{"formula": "a-In–Ga–Zn–O with cation ratio In:Ga:Zn = 2:1:3", "case": "O atom (bonded to 1 Ga and 3 Zn; 2.92 Å from the defect) at interstitial H (charge +1; as a hydroxyl; nearest metals Ga at 2.5 Å, In at 2.5 Å, Ga at 2.8 Å, Zn at 2.9 Å and In at 2.9 Å)", "xc": "LAK on r2SCAN geometries", "remark": "such values missed their lab check; a learned potential made the glass", "nuclear quadrupole coupling constant C_Q of ¹⁷O [MHz]": -2.63}
{"formula": "non-crystalline Ga-Zn oxide of metal composition Ga:Zn = 2:1", "case": "O atom (neighbours Ga at 1.86 Å (which has 5 O), Ga at 1.87 Å (4 O), Zn at 1.94 Å (3 O); 2.48 Å from the defect) at an O vacancy with one H 2.8 Å away (charge -1; as H on metal; the missing O was bonded to 2 Ga and 1 Zn; the metals nearest to the vacant site are Ga at 1.5 Å, Ga at 1.5 Å, Zn at 2.6 Å, Ga at 3.5 Å and Zn at 3.5 Å)", "xc": "r²SCAN", "remark": "such values missed their lab check; a learned potential made the glass; metals trap two of the electrons", "nuclear quadrupole coupling constant C_Q of ¹⁷O [MHz]": 5.06, "asymmetry parameter of the nuclear quadrupole interaction": 0.59}
{"formula": "non-crystalline In-Zn oxide of metal composition In:Zn = 1:5", "case": "O atom (bonded to 3 In and 2 Zn; to 3 In and 1 Zn without the defect; 3.14 Å from the defect) at an O vacancy holding one H (charge +1; as H on metal; the missing O was bonded to 1 In and 3 Zn; nearest metals In at 2.0 Å, Zn at 2.1 Å, Zn at 2.3 Å, Zn at 3.1 Å and Zn at 3.2 Å)", "xc": "LAK on r2SCAN geometries", "remark": "such values missed their lab check; a learned potential made the glass", "nuclear quadrupole coupling constant C_Q of ¹⁷O [MHz]": -1.64}
{"formula": "a-In–Ga–Zn–O with cation ratio In:Ga:Zn = 1:2:1", "case": "O atom (bonded to 2 In and 2 Ga at 1.87 to 2.38 Å), sample 5, generated by quenching, no defect introduced", "xc": "r2SCAN with semicore states", "remark": "such values missed their lab check; a learned potential made the glass", "nuclear quadrupole coupling constant C_Q of ¹⁷O [MHz]": 2.47}
{"formula": "non-crystalline Ga-Zn oxide of metal composition Ga:Zn = 1:1", "case": "O atom (bonded to 1 Ga and 3 Zn at 1.87 to 2.17 Å), sample 7, generated by quenching, no defect introduced", "xc": "LAK on r2SCAN geometries", "remark": "such values missed their lab check; a learned potential made the glass", "nuclear quadrupole coupling constant C_Q of ¹⁷O [MHz]": -2.64}
{"formula": "a-In–Ga–Zn–O with cation ratio In:Ga:Zn = 5:1:6", "case": "O atom (bonded to 1 In, 1 Ga and 1 Zn; 2.89 Å from the defect) (the higher in coupling of 2 such) at an O vacancy (charge 0; the missing O was bonded to 4 Zn; nearest metals Zn at 1.6 Å, Zn at 1.6 Å, Zn at 1.7 Å, Zn at 2.1 Å and Ga at 3.5 Å)", "xc": "LAK on r2SCAN geometries", "remark": "such values missed their lab check; a learned potential made the glass", "nuclear quadrupole coupling constant C_Q of ¹⁷O [MHz]": 4.67}
{"formula": "non-crystalline In-Ga oxide of metal composition In:Ga = 1:5", "case": "O atom (bonded to 1 In and 2 Ga; 2.72 Å from the defect) at interstitial H (charge -1; as H on metal; nearest metals Ga at 1.5 Å, In at 2.2 Å, Ga at 2.7 Å, Ga at 3.1 Å and Ga at 3.2 Å)", "xc": "r²SCAN", "remark": "such values missed their lab check; a learned potential made the glass; usually not the lowest form at this charge", "nuclear quadrupole coupling constant C_Q of ¹⁷O [MHz]": -5.30, "asymmetry parameter of the nuclear quadrupole interaction": 0.65}
{"formula": "non-crystalline In-Zn oxide of metal composition In:Zn = 1:1", "case": "O atom (bonded to 1 In and 3 Zn at 1.99 to 2.10 Å), sample 7, generated by quenching, no defect introduced", "xc": "r2SCAN with semicore states", "remark": "such values missed their lab check; a learned potential made the glass; the sign means little, as η is near 1", "nuclear quadrupole coupling constant C_Q of ¹⁷O [MHz]": 2.78}
{"formula": "a-In–Ga–Zn–O with cation ratio In:Ga:Zn = 1:1:4", "case": "O atom (bonded to 2 In and 2 Zn; 3.60 Å from the defect) at interstitial H (charge -1; as H on metal; nearest metals Zn at 1.9 Å, In at 1.9 Å, Zn at 2.2 Å, Zn at 2.5 Å and Zn at 3.2 Å)", "xc": "HSE06 on r2SCAN geometries", "remark": "such values missed their lab check; a learned potential made the glass; usually not the lowest form at this charge; includes a lasting rearrangement of the glass", "nuclear quadrupole coupling constant C_Q of ¹⁷O [MHz]": -3.34}
{"formula": "a-In–Ga–Zn–O with cation ratio In:Ga:Zn = 10:1:1", "case": "O atom (bonded to 3 In at 2.05 to 2.12 Å), sample 6, generated by quenching, no defect introduced", "xc": "r2SCAN with semicore states", "remark": "such values missed their lab check; a learned potential made the glass", "nuclear quadrupole coupling constant C_Q of ¹⁷O [MHz]": 4.41}
{"formula": "amorphous In-Ga-Zn oxide (In:Ga:Zn = 1:1:2)", "case": "O atom (bonded to 2 In and 2 Zn; 2.62 Å from the defect) at interstitial H (charge -1; as a hydroxyl; nearest metals Zn at 2.2 Å, In at 2.4 Å, Zn at 2.4 Å, Zn at 2.7 Å and Zn at 3.0 Å)", "xc": "LAK on r2SCAN geometries", "remark": "such values missed their lab check; a learned potential made the glass; it may ionize in a larger cell; metals trap two of the electrons, and in HSE06 such forms are almost never as stable as charge +1", "nuclear quadrupole coupling constant C_Q of ¹⁷O [MHz]": -1.92}
{"formula": "amorphous In2O3", "case": "O atom (bonded to 4 In; 3.94 Å from the defect) at an O vacancy holding one H (charge +1; as H on metal; the missing O was bonded to 4 In; nearest metals In at 2.0 Å, In at 2.4 Å, In at 2.5 Å, In at 2.6 Å and In at 3.4 Å)", "xc": "LAK on r2SCAN geometries", "remark": "such values missed their lab check; a learned potential made the glass", "nuclear quadrupole coupling constant C_Q of ¹⁷O [MHz]": -1.67}
{"formula": "a-In–Ga–Zn–O with cation ratio In:Ga:Zn = 3:1:2", "case": "O atom (bonded to 1 In, 2 Ga and 1 Zn; 3.70 Å from the defect) at interstitial H (charge -1; as a hydroxyl; nearest metals Ga at 2.4 Å, Ga at 2.5 Å, In at 2.6 Å, In at 2.7 Å and Zn at 3.2 Å)", "xc": "LAK on r2SCAN geometries", "remark": "such values missed their lab check; a learned potential made the glass; it may ionize in a larger cell; metals trap two of the electrons, and in HSE06 such forms are almost never as stable as charge +1", "nuclear quadrupole coupling constant C_Q of ¹⁷O [MHz]": -2.58}
{"formula": "a-In–Ga–Zn–O with cation ratio In:Ga:Zn = 1:3:2", "case": "O atom (bonded to 1 In, 1 Ga and 2 Zn; 2.83 Å from the defect) at an O vacancy (charge +2; the missing O was bonded to 2 In and 1 Ga; nearest metals In at 2.2 Å, Ga at 2.8 Å, In at 3.0 Å, Zn at 3.2 Å and Ga at 3.3 Å)", "xc": "LAK on r2SCAN geometries", "remark": "such values missed their lab check; a learned potential made the glass", "nuclear quadrupole coupling constant C_Q of ¹⁷O [MHz]": 1.56}
{"formula": "amorphous In-Zn oxide (In:Zn = 5:1)", "case": "O atom (bonded to 3 In and 1 Zn; 3.63 Å from the defect) at an O vacancy (charge 0; the missing O was bonded to 2 In and 2 Zn; nearest metals In at 1.6 Å, Zn at 1.9 Å, In at 2.2 Å, Zn at 2.7 Å and In at 3.8 Å)", "xc": "LAK on r2SCAN geometries", "remark": "such values missed their lab check; a learned potential made the glass; it may ionize in a larger cell", "nuclear quadrupole coupling constant C_Q of ¹⁷O [MHz]": 1.47}
{"formula": "amorphous In-Ga-Zn oxide (In:Ga:Zn = 2:1:2)", "case": "O atom (bonded to 1 In, 1 Ga and 2 Zn; to 1 Ga and 2 Zn without the defect; 2.94 Å from the defect) at two interstitial H from a split H2 (charge 0; as one H on metal and a hydroxyl; the metals nearest to either H are Zn at 1.6 Å, In at 2.7 Å, In at 2.8 Å, Zn at 2.8 Å and In at 3.1 Å)", "xc": "HSE06 on r2SCAN geometries", "remark": "such values missed their lab check; a learned potential made the glass", "nuclear quadrupole coupling constant C_Q of ¹⁷O [MHz]": -2.38}